[RPBE] ScSi (space group Cmcm) (remark: not checked against measurements): Schottky defect formation energy per formula unit, non-interacting defects = 3.88 eV, energy to form two complementary antisites, unbound and far apart = 6.56 eV, Sc Frenkel defect formation energy per pair, non-interacting limit = 7.52 eV, Si Frenkel defect formation energy per pair, non-interacting limit = 4.98 eV
[RPBE] tetragonal Al4Ca (space group I4/mmm, tetragonal) (remark: not checked against measurements): Schottky defect formation energy per formula unit, non-interacting defects = 2.87 eV, energy to form two complementary antisites, unbound and far apart = 3.29 eV, Al Frenkel defect formation energy per pair, non-interacting limit = 2.32 eV, Ca Frenkel defect formation energy per pair, non-interacting limit = 4.14 eV
[DFT (PBEsol)] Mo3Si (space group Pm-3n) (remark: not checked against measurements): Schottky defect formation energy per formula unit, non-interacting defects = 9.40 eV, energy to form two complementary antisites, unbound and far apart = 3.65 eV, Mo Frenkel defect formation energy per pair, non-interacting limit = 9.88 eV
[DFT (r2SCAN)] hexagonal Al5W (space group P6322, hexagonal) (remark: not checked against measurements): Schottky defect formation energy per formula unit, non-interacting defects = 9.36 eV, energy to form two complementary antisites, unbound and far apart = 3.26 eV, Al Frenkel defect formation energy per pair, non-interacting limit = 6.16 eV
[DFT (PBEsol)] orthorhombic TiSi (space group Pnma, orthorhombic) (remark: not checked against measurements): Schottky defect formation energy per formula unit, non-interacting defects = 4.77 eV, energy to form two complementary antisites, unbound and far apart = 6.70 eV, Ti Frenkel defect formation energy per pair, non-interacting limit = 8.21 eV, Si Frenkel defect formation energy per pair, non-interacting limit = 6.55 eV
[DFT (PBEsol)] monoclinic AuAl (space group P21/m, monoclinic), cell with β = 92° (remark: not checked against measurements): Schottky defect formation energy per formula unit, non-interacting defects = 1.82 eV, energy to form two complementary antisites, unbound and far apart = 1.93 eV, Au Frenkel defect formation energy per pair, non-interacting limit = 2.56 eV, Al Frenkel defect formation energy per pair, non-interacting limit = 2.88 eV
[DFT (r2SCAN)] cubic CoSi (space group P213, cubic) (remark: not checked against measurements): Schottky defect formation energy per formula unit, non-interacting defects = 2.47 eV, energy to form two complementary antisites, unbound and far apart = 4.96 eV, Co Frenkel defect formation energy per pair, non-interacting limit = 5.57 eV, Si Frenkel defect formation energy per pair, non-interacting limit = 8.36 eV
[DFT (r2SCAN)] orthorhombic RhSi (space group Pnma, orthorhombic) (remark: not checked against measurements): Schottky defect formation energy per formula unit, non-interacting defects = 4.32 eV, energy to form two complementary antisites, unbound and far apart = 6.21 eV, Rh Frenkel defect formation energy per pair, non-interacting limit = 5.47 eV, Si Frenkel defect formation energy per pair, non-interacting limit = 5.11 eV
[DFT (PBEsol)] Al3Sc (space group Pm-3m) (remark: not checked against measurements): Schottky defect formation energy per formula unit, non-interacting defects = 5.16 eV, energy to form two complementary antisites, unbound and far apart = 3.35 eV, Al Frenkel defect formation energy per pair, non-interacting limit = 4.50 eV, Sc Frenkel defect formation energy per pair, non-interacting limit = 5.78 eV
[DFT (PBEsol)] tetragonal Pt2Si (space group I4/mmm, tetragonal) (remark: not checked against measurements): Schottky defect formation energy per formula unit, non-interacting defects = 3.88 eV, energy to form two complementary antisites, unbound and far apart = 5.57 eV, Pt Frenkel defect formation energy per pair, non-interacting limit = 3.77 eV, Si Frenkel defect formation energy per pair, non-interacting limit = 4.02 eV
[DFT (PBEsol)] Cu3Al (space group Pmmn), with the a axis shorter than b (remark: not checked against measurements): Schottky defect formation energy per formula unit, non-interacting defects = 4.73 eV, energy to form two complementary antisites, unbound and far apart = 0.77 eV, Cu Frenkel defect formation energy per pair, non-interacting limit = 4.25 eV, Al Frenkel defect formation energy per pair, non-interacting limit = 5.47 eV
[RPBE] orthorhombic TiSi2 (space group Fddd, orthorhombic), with a the shortest axis and c the longest (remark: not checked against measurements): Schottky defect formation energy per formula unit, non-interacting defects = 6.97 eV, energy to form two complementary antisites, unbound and far apart = 5.11 eV, Ti Frenkel defect formation energy per pair, non-interacting limit = 6.11 eV, Si Frenkel defect formation energy per pair, non-interacting limit = 4.65 eV